DFT results

## clean W(110), tetraisopropoxohafnium adsorbed on a full inhibitor layer of acetylacetone (enol) (bound by Hacac → C5H7O2* + ½ H2; 2.7 per nm²), in-plane cell area 1.48 nm²
transition-state theory on optB88-vdW//r2SCAN+rVV10 results
remark: not checked against measurements; with estimated vibrations
Arrhenius activation energy of molecular desorption (250 °C): 1.04 eV
log10 of the rate constant of molecular desorption in s⁻¹ (150 °C): 7.5
log10 of the rate constant of molecular desorption in s⁻¹ (250 °C): 9.9
log10 of the rate constant of molecular desorption in s⁻¹ (350 °C): 11.5

## diamond cubic Si, Y_i, charge +2, spin 1/2, about C3v symmetry, nucleus: Si with 4 Si at 2.31 to 2.35 Å, 4.86 Å from the atom with the most spin
PBEsol on HSE06 geometries results
net spin on the atom (in its Voronoi cell): 0.004 electrons

## gas-phase protolysis transition state [WCl6···HN(CH3)2]‡ leading to W(N(CH3)2)Cl5 + HCl, singlet pathway
ωB97X-D3(BJ) results
W-Cl distance (breaking bond): 3.51 Å
W-Cl Mayer bond order (breaking bond): 0.27
H-N distance (breaking bond): 1.14 Å
H-N Mayer bond order (breaking bond): 0.60
W-N distance (forming bond): 2.18 Å
W-N Mayer bond order (forming bond): 0.72

## post-reactive complex in the gas-phase abstraction reaction of ReCl5 with SiH3 to give ReCl4 and SiH3Cl, spin quartet
PBE0-D3(BJ)//ωB97X-D3(BJ) results
remark: not checked against measurements; strong spin-orbit coupling is left out
enthalpy at 298 K relative to the separated reactants: -226.0 kJ/mol

## Ir + Pt system (two neutral atoms in free space), state: lowest found, energy reference: free atoms
scalar-relativistic CCSD(T) results
remark: not checked against measurements; lacks spin-orbit coupling, which matters here
interaction energy (1.8 Å apart): 2.897 eV

## BCl3 on AlN(0001) with the top Al atoms 75% NH2- and 25% NH3-covered, 1.00 intact molecules per nm²
ωB97M-V//r2SCAN+rVV10 results
remark: not checked against measurements; the slab has an unscreened polarization field
adsorption energy (negative if bound): -0.95 eV

## 1e⁻ reduction of aqueous [MnF2(H2O)4]⁺
PBE0-D3(BJ)/SMD//B3LYP-D4 with 12 explicit outer waters results
remark: the method's mean absolute error on like measurements is 0.19 V
standard reduction potential vs SHE: 1.05 V

## gaseous MoF5(OH), name: pentafluoro(hydroxo)molybdenum
ωB97X-D3(BJ) results
largest F-Mo-O angle: 170 degrees

## third transition state in the aqueous cleavage of the Si-Si bond of Si(OH)F2-SiH3 (a cluster model of silicon) by HF, 3 further explicit waters, etchant at 1 mol/L, associative path; at this point: 3 H transfers
B3LYP-D4/C-PCM results
Si-Si distance (bond to the leaving group): 4.080 Å
magnitude of the imaginary frequency: 154 cm-1

## Mg3Au in No. 185, structure optimized with r2SCAN
r²SCAN results
product ρλ of resistivity and mean free path (constant mean free path, along a): 14.9 ×10⁻¹⁶ Ω m²
product ρλ of resistivity and mean free path (constant mean free path, along c): 20.1 ×10⁻¹⁶ Ω m²
product ρλ of resistivity and mean free path (constant mean free path, from the conductivity's mean over directions): 16.3 ×10⁻¹⁶ Ω m²

## [Pd(C3H4N2)(H2O)3]²⁺ in aqueous solution, square planar, singlet, ligand bound by 1 ring N, protonated at ring N; ligand, in any protonation state: pyrazole
B3LYP-D4/C-PCM with no outer waters results
highest harmonic wavenumber: 3773 cm-1

## substitutional N on the O site in amorphous In-Ga-O (In:Ga = 1:1), O site with d(O–Ga) = 1.81 Å and d(O–In) = 2.05, 2.21 Å in the defect-free cell, εF at CBM, μ = ½E(N2) and ½E(O2)
r²SCAN results
remark: a learned potential made the glass; not checked against measurements, and a related check on crystals missed; one site in one model
formation energy (charge +1): 5.39 eV
formation energy (charge -1): 4.17 eV

## Ru on Ir's site in amorphous Ir45Ta55, mean over sites
r²SCAN results
remark: this method missed its lab check; a learned potential made the glass; only 2 sites gave a value; sites were chosen for an easy hop of the host's atom
activation energy of the vacancy hop relative to Ir's own (barrier difference less binding): -0.06 eV

## alpha-quartz SiO2 in No. 154, Ge_Si-H_i, charge +1, C1 symmetry, atom: the defect's H, with 1 O as neighbours
r²SCAN results
single-atom (Einstein) wavenumber (stiffest axis, with all other atoms held): 3133 cm-1
single-atom (Einstein) wavenumber (middle axis, with all other atoms held): 1225 cm-1
single-atom (Einstein) wavenumber (softest axis, with all other atoms held): 655 cm-1

## gas-phase reaction Hf(NMe2)2(OH)2 → Hf(NMe2)(OH)2 + NMe2
a collision-limit estimate on PBE0-D3(BJ) results
remark: not checked against measurements
log10 of an upper bound on the high-pressure rate constant in s⁻¹ (200 °C): -20.8
log10 of an upper bound on the high-pressure rate constant in s⁻¹ (300 °C): -13.9
log10 of an upper bound on the high-pressure rate constant in s⁻¹ (400 °C): -9.1

## dissociation of adsorbed Al(N(CH3)3) into adsorbed Al and adsorbed N(CH3)3 on Al/Co-terminated CoAl(110)
rev-vdW-DF2 results
remark: this method missed its lab check
activation barrier from the adsorbed reactant: 1.04 eV

## surface dissociation step CH2CHCH* + * → CHCHCH* + H* on Al/Ir-terminated IrAl(110)
optB88-vdW//rev-vdW-DF2 results
remark: not checked against measurements
reaction energy (each species adsorbed separately): -0.40 eV

## adsorbed HI on bare Mo(110), coverage 0.89 per nm², reacted: split into I (on Mo) and H (on Mo), 1 I-H bond opened
RPBE results
remark: the same calculation in r2SCAN+rVV10 missed its lab check; other products may be lower
reactive adsorption energy from the gas (negative if exothermic): -2.74 eV

## (0001)-oriented wurtzite Al0.67Sc0.33N between short-circuited aluminum-terminated RhAl(001) electrodes, 8-cation-plane alloy film, zigzag-chain minority-cation order, CsCl-type RhAl strained to match, abrupt contacts, single-domain state
PBEsol with a finer k-mesh on r2SCAN+rVV10 geometries results
remark: the same calculation in HSE06 missed its lab check; the electrode is strained by up to 5.3%; a band edge may be pinned at the Fermi level
electron barrier (interface that the polarization points away from): 0.25 eV
electron barrier (interface that the polarization points toward): 1.25 eV
hole barrier (interface that the polarization points away from): 2.70 eV
hole barrier (interface that the polarization points toward): 1.70 eV

## amorphous In-Ga-Zn oxide (In:Ga:Zn = 1:1:4), Zn atom (bonded to 3 O; to 4 O without the defect; 2.42 Å from the defect) at interstitial H (charge -1; as a hydroxyl; nearest metals Zn at 2.4 Å, Zn at 2.6 Å, Zn at 2.6 Å, Ga at 2.7 Å and In at 2.7 Å)
LAK on r2SCAN geometries results
remark: such values missed their lab check; a learned potential made the glass; the structure isn't a minimum in HSE06; it may ionize in a larger cell; metals trap two of the electrons, and in HSE06 such forms are almost never as stable as charge +1
quadrupole coupling C_Q of ⁶⁷Zn: 28.5 MHz

## one extra Cu atom in organosilicate glass (SiCOH) with a 1:1 methyl:Si ratio, defect charge +2, EF at mid-gap, mean over cells (lowest-energy site in each)
DD-PBE0 on r2SCAN geometries results
remark: not checked against measurements; the glass is a bond-switching model
solution energy (against a free Cu atom): 1.09 eV

## CuAl2 in No. 140, Cu–Al vacancy pair
r²SCAN results
remark: not checked against measurements
migration volume (along c): -3.8 Å³
Vineyard attempt frequency (along c): 330 THz
magnitude of the saddle's imaginary frequency (along c): 1.6 THz

## low-density amorphous InGaZnO4 (5.24 g/cm³), O atom (bonded to 2 In and 1 Zn; 3.96 Å from the defect) at an O vacancy (charge 0; the missing O was bonded to 3 In and 1 Zn; nearest metals In at 1.5 Å, In at 2.0 Å, Zn at 2.8 Å, In at 2.8 Å and In at 3.3 Å)
HSE06 on r2SCAN geometries results
remark: such values missed their lab check; a learned potential made the glass
quadrupole coupling C_Q of ¹⁷O: -4.31 MHz

## e + MoFCl4 → F + MoCl4+ + 2e (dissociative ionization, gas phase)
CCSD(T)//ωB97X-D3(BJ) results
remark: not checked against measurements; some of this molecule's thresholds have a large triples correction
thermochemical threshold energy at 0 K: 12.12 eV